First-principles data

HfPtS2Se2 (space group P3m1), uniaxial ε_[1-100] = +2%, ε⊥ = 0 | GLLB-SC | hole effective mass (harmonic mean over directions) 1.320 m_e
lead tungsten oxide Pb3W2O9 (space group R-3c) | LDA | hole effective mass (harmonic mean over directions) 0.813 m_e
lead lanthanum niobium oxide Pb2LaNbO6 (space group C2/m) | MACE-MPA-0 (machine-learned potential) | V/N 15.9 Å^3/atom
Sc5SbSe4Te5 (space group Cm) | MACE-MPA-0 (machine-learned potential) | lowest zone-centre optic mode frequency (negative when imaginary) 46.49 1/cm
cubic Ag2O (space group Pn-3m) | PET-MAD-S 1.6 (machine-learned potential) | lowest zone-centre optic mode frequency (negative when imaginary) 41.69 1/cm
Sc3GaN4 (space group C2/m) | r2SCAN | theoretical smallest valence-to-conduction band gap at the same k-point 1.696 eV
Y2Te2S (space group R-3m) | PBE+D3(BJ) | V/N 28.9 Å^3/atom
rock salt PbSe, biaxially strained by +1% in the (111) plane | PBE | cell parameter a 6.239 Å | density ρ 7.829 g/cm^3 | mean nearest-neighbour distance 3.119 Å | distance from selenium to the closest atom in its first coordination shell 3.119 Å | maximum distance from Se to its first-shell neighbors 3.119 Å | lattice strain perpendicular to the (111) planes -1.009 %; vs experimental value: unstrained PbSe (NaCl type, Fm-3m): density 8.274 g/cm³ (300 K); unstrained PbSe (cF8, Fm-3m): a = 6.12 Å
niobium tin selenide NbSnSe4, atomically thin sheet | PBEsol | mean nearest-neighbour distance 2.611 Å | thickness t measured between outermost atomic centres 3.149 Å | cell parameter a 3.576 Å | lattice constant b 6.721 Å | average Nb-site bond length (6 nearest neighbors) 2.594 Å
CaGa5 (space group F-43m) | r²SCAN+D3(BJ) | electronic DOS g(EF) 0.569 states/eV per atom
hexagonal Gd2O3 (space group P-3m1), -2% uniaxial deformation along [11-20] | PBEsol | cell parameter a 3.727 Å | unit cell dimension c 5.858 Å | density ρ 8.695 g/cm^3 | mean nearest-neighbour distance 2.287 Å | distance from oxygen to the closest atom in its first coordination shell 2.224 Å | maximum distance from O to its first-shell neighbors 2.665 Å; vs experimental value: unstrained Gd2O3 (Ia-3): density 7630 kg/m³
lead tin titanium oxide Pb2SnTiO6 (space group P4/mmm) | PBEsol | theoretical band gap 1.80 eV
CuAu-ordered GaAlAs2 (space group P-4m2) | B3LYP | theoretical band gap 2.06 eV
ordered W0.5Mo0.5O3 (space group Cmcm), ordering with Cmcm symmetry, 100% of pairs unlike | SCAN (remark: doubtful: it includes the strain energy of another functional's geometry) | total energy with respect to the Pmm2-ordered phase 1.644 meV/atom
copper indium gallium oxide Cu4InGa3O8 (space group P-3m1), +3% biaxial strain parallel to (0001), zero out-of-plane strain | PBE | strain energy per atom 16.13 meV/atom | mean biaxial stress (tension positive) 6.998 GPa
wurtzite MgTe (space group P6_3mc) | HSE06@PBE | theoretical band gap 3.13 eV; vs experimental value: band gap 3.49 eV (β, wurtzite, direct)
Cs2YAgCl6 (space group I4/mmm) | PBEsol | V/N 29.4 Å^3/atom
TlCuNiO2 (space group Pnma) | r2SCAN | total magnetic moment per atom 0.40 μB/atom
CdHgPBr (space group Pmm2), +1.5% uniaxial deformation along [010] | PBEsol | maximum distance from Br to its first-shell neighbors 3.075 Å | average strain perpendicular to the loading direction -0.539 %
Cu-Pd-Ni-Sn compound CuPdNiSn (space group F-43m) | PBE | D(E) averaged from about 0.2 eV below to about 0.2 eV above EF 0.496 states/eV per atom | average band velocity magnitude at EF 7.040 10⁵ m/s
europium silver arsenide Eu6Ag6As17 (space group I-43m) | PBE+U | cell parameter a 11.27 Å
lanthanum aluminum gallium oxide La2AlGaO6 (space group R-3), pressurized to 15 GPa | MACE-MPA-0 (machine-learned potential) | V/N 10.8 Å^3/atom
TaNbMo2Ni12 (space group Pmm2), -2.25% biaxial strain in the (001) plane | MACE-MPA-0 (machine-learned potential) | V/N 11.9 Å^3/atom
Gd-Pt-Hg-Zn compound GdPtHgZn (space group F-43m) | PBE | D(E) averaged from about 0.2 eV below to about 0.2 eV above EF 0.571 states/eV per atom | average band velocity magnitude at EF 6.876 10⁵ m/s | spin polarisation in the vicinity of the Fermi level -1.76 % | max. atomic spin moment ms 6.799 μB